First-principles data

formula; case; method; remark; dissociation energy at 0 K [eV]
loss of F⁺ from gas-phase WF5Cl⁺ leaving neutral WF4Cl; -; ωB97M-V//ωB97X-D3(BJ); not checked against measurements; 10.35
loss of N2⁺ from gaseous W(CO)3(N2)⁺ to leave neutral W(CO)3; -; ωB97M-V//ωB97X-D3(BJ); "not checked against measurements; far from the other functionals"; 9.30
gas-phase dissociation AlMe2(PH3)⁻ → AlMe(PH3) + CH3⁻; -; ωB97M-V//ωB97X-D3(BJ); not checked against measurements; 2.61
gas-phase dissociation MoMeF3⁻ → MoF3⁻ + CH3; -; ωB97M-V//ωB97X-D3(BJ); "not checked against measurements; a ground state's spin is unsure"; 2.41
gas-phase dissociation BMe2(OtBu)⁺ → BMe(OtBu)⁺ + CH3; -; ωB97M-V//ωB97X-D3(BJ); not checked against measurements; 0.29
gas-phase dissociation ZnMe(OMe)⁺ → ZnMe + OCH3⁺ (rearranged); -; ωB97M-V//ωB97X-D3(BJ); not checked against measurements; 1.79
loss of H⁺ from gas-phase Si2H5Cl⁺ leaving neutral SiH2ClSiH2; parent molecule: chlorodisilane; ωB97M-V//ωB97X-D3(BJ); not checked against measurements; 7.68
loss of NH3⁺ from gaseous GaH2(NH3)⁺ to leave neutral GaH2; -; ωB97M-V//ωB97X-D3(BJ); not checked against measurements; 5.23